Computed values

Q: What does DFT-PBEsol give for cobalt chromium nitride (CoCrN2) (space group P63mc, No. 186)?
A: The density of states within about 0.2 eV of the Fermi energy is 0.636 states/eV per atom, the Hill shear modulus is 164.1 GPa, the Young's modulus (Voigt–Reuss–Hill average) is 422.2 GPa, the elastic tensor component C11 is 535.8 GPa, the elastic tensor component C12 is 191.8 GPa and the elastic tensor component C13 is 154.6 GPa.

Task: estimate the DFT-r2SCAN result for intermetallic V4WRu (space group Cmmm, No. 65) ((001) in-plane biaxial strain of -1%).
Answer: density of states within about 0.2 eV of the Fermi energy 0.476 states/eV per atom, strain energy E_s 3.349 meV per atom and half-trace of the in-plane stress tensor (compression negative) -4.094 GPa